formula  symmetry  system  method  remark  result
ordered WSe₀.₅Te₁.₅  -  neutral W vacancy defect (next to 2 Se, 4 Te and 2 W) in a sheet, vs. pure elements, 36 atoms/cell  N12  doubtful: it includes the strain energy of another functional's geometry  defect formation enthalpy ΔH_f 2.6 eV
Mn3PtS8  R-3m  sheet, 2 layers  HISS  -  theoretical VBM–CBM gap 0.7 eV
orthorhombic Sc₈P₄SeS₃  Fmm2, No. 42  -  r²SCAN+rVV10  doubtful: it includes the strain energy of another functional's geometry  ΔH_f -2.0 eV atom⁻¹
hexagonal VSn₂  P6₄22, No. 181  (0001)-oriented surface, 9.7-Å-thick slab  PBEsol  doubtful  E_surf 1.0 J m⁻²